First-principles data

Crystal & Symmetry & Theory & Result \\
\hline
TiPt3Al2 & P-3m1 & r2SCAN meta-GGA & (ρλ)_max (worst transport axis) 19.8 ×10⁻¹⁶ Ω m² \\
SrLaPt2Ge4 & Amm2 & r2SCAN meta-GGA & (ρλ)_max (worst transport axis) 50.4 ×10⁻¹⁶ Ω m² \\
La2RhGa3 & Fmmm & r2SCAN meta-GGA & (ρλ)_max (worst transport axis) 36.9 ×10⁻¹⁶ Ω m² \\
Zr4Ir12B15 & P-1 & r2SCAN meta-GGA & (ρλ)_max (worst transport axis) 115 ×10⁻¹⁶ Ω m² \\
Ru2MoGa & P4/mmm & r2SCAN meta-GGA & (ρλ)_max (worst transport axis) 47.6 ×10⁻¹⁶ Ω m² \\
Fe2CoSi & Immm & r2SCAN meta-GGA & (ρλ)_max (worst transport axis) 13.3 ×10⁻¹⁶ Ω m²; spin polarization of the current 53 % \\
ScAu2Zn2 & P21/m & r2SCAN meta-GGA & (ρλ)_max (worst transport axis) 28.7 ×10⁻¹⁶ Ω m² \\
TiMo15 & Cmmm & r2SCAN meta-GGA & (ρλ)_max (worst transport axis) 8.42 ×10⁻¹⁶ Ω m² \\
Au3Zn4 & R-3m & r2SCAN meta-GGA & (ρλ)_max (worst transport axis) 15.6 ×10⁻¹⁶ Ω m² \\
BaCa2LaIn4 & R-3m & r2SCAN meta-GGA & (ρλ)_max (worst transport axis) 20.1 ×10⁻¹⁶ Ω m² \\
Cu7Ag & C2/m & r2SCAN meta-GGA & (ρλ)_max (worst transport axis) 7.70 ×10⁻¹⁶ Ω m² \\
Y3Ru2Ge4 & C2/m & r2SCAN meta-GGA & (ρλ)_max (worst transport axis) 44.0 ×10⁻¹⁶ Ω m² \\
ordered Hf0.25Zr0.75Bi & Pmmn & r²SCAN+rVV10 & (ρλ)_max (worst transport axis) 35.6 ×10⁻¹⁶ Ω m² \\
CsRh5Te8 & C2/m & r²SCAN+rVV10 & (ρλ)_max (worst transport axis) 127 ×10⁻¹⁶ Ω m² \\
Pt9ZnAl2 & P4/mmm & r2SCAN meta-GGA & (ρλ)_max (worst transport axis) 9.95 ×10⁻¹⁶ Ω m² \\
In2Ta2NbS6 & R32 & r2SCAN meta-GGA & (ρλ)_max (worst transport axis) 795 ×10⁻¹⁶ Ω m² \\
HfFe4Ni15 & P4/mmm & r2SCAN meta-GGA & (ρλ)_max (worst transport axis) 32.9 ×10⁻¹⁶ Ω m²; spin polarization of the current 58 % \\
CeAl4 & I4/mmm & r2SCAN meta-GGA & (ρλ)_max (worst transport axis) 13.8 ×10⁻¹⁶ Ω m²; spin polarization of the current -23 % \\
CaLaPd5Ga2 & P4/mmm & r2SCAN meta-GGA & (ρλ)_max (worst transport axis) 24.2 ×10⁻¹⁶ Ω m² \\
SrCu3Ge2 & C2/m & r2SCAN meta-GGA & (ρλ)_max (worst transport axis) 31.3 ×10⁻¹⁶ Ω m² \\
Sc4ZnGa & C2/m & r2SCAN meta-GGA & (ρλ)_max (worst transport axis) 153 ×10⁻¹⁶ Ω m² \\
SrMn2PN2 & P21 & r2SCAN meta-GGA & (ρλ)_max (worst transport axis) 592 ×10⁻¹⁶ Ω m²; spin polarization of the current 33 % \\
TaMn3Pt12 & P4/mmm & r2SCAN meta-GGA & (ρλ)_max (worst transport axis) 18.5 ×10⁻¹⁶ Ω m²; spin polarization of the current -3 % \\
Ag3Cr2O8 & Cmce & r2SCAN meta-GGA & (ρλ)_max (worst transport axis) 480 ×10⁻¹⁶ Ω m²; spin polarization of the current -67 % \\